Compound, Symmetry, Case, Theory, Remark, Result
NbVFe₆, P-6m2, -, r2SCAN meta-GGA, doubtful: it relaxed to a cell whose proportions differ from the given one's by over 8%, density of states within about 0.2 eV of the Fermi energy 0.691 states/eV per atom; degree of spin polarisation around EF -63.23 %; max. atomic spin moment ms 2.537 Bohr magnetons
Ag₂SnCl₆, R-3, -, DFT-LDA, doubtful: it includes the strain energy of another functional's geometry, enthalpy of formation -0.9 eV atom⁻¹
B2 RuGa, -, +0.75% biaxial strain parallel to (001), HSEsol, -, theoretical bandgap 0.0 eV
Zr₂Ti₂Fe₂As₃, Ima2, -, r2SCAN+rVV10, -, density of states within about 0.4 eV of the Fermi energy 0.597 states/eV per atom
ScMn2In4, I4/mmm, -, r2SCAN meta-GGA, -, bulk modulus B 59 GPa
Hf₅Ru₃, P4/mmm, -, HISS, -, C33 307.8 GPa; C44 98.22 GPa; Poisson's ratio (Voigt–Reuss–Hill average) 0.252; polycrystalline longitudinal elastic wave velocity vl 4.832 km s⁻¹; transverse sound velocity vt of the polycrystalline aggregate 2.783 km s⁻¹; ΘD (elastic) 350.9 K
Mg₂In₂Se₃Te₂, P-3m1, at the lattice parameters of Mg₂In₂S₃Te₂, r2SCAN meta-GGA, -, directionally averaged hole effective mass (harmonic mean) 0.300 mₑ
C6H14Se5, C2, at 3 GPa, r2SCAN+D3(BJ), -, average volume per atom 11 Å³/atom
La₂YMn₄Sn₄, Immm, -, DFT (PBEsol), not the ground state, density of states within about 0.4 eV of the Fermi energy 1.010 states/eV per atom; degree of spin polarisation around EF -40.80 %; max. atomic spin moment ms 3.316 Bohr magnetons
Pd7PbSb2, Fmmm, -, r2SCAN-L, -, average volume per atom 19 Å³/atom
MgCd2HgTe4, P3m1, -, r2SCAN meta-GGA, -, electron effective mass m* 0.08 mₑ
Rb₂K₂AuBr₂Cl, P2/m, -, HSE06 hybrid DFT, -, electron effective mass m* 0.67 mₑ